Ge1 In2 Mg1 N4 (Pm) / r²SCAN / mean atomic volume 14 Å³ per atom
SrGeSn2O6 (Imm2) / PBEsol / mean atomic volume 13 Å³ per atom
Re3 Ta1 Ti2 (P3m1) / r2SCAN+D3(BJ)+SOC / mean atomic volume 15 Å³ per atom
ordered Sn$_{0.5}$Si$_{2.5}$As$_4$ (Pm) / PBEsol / mean atomic volume 23 Å³ per atom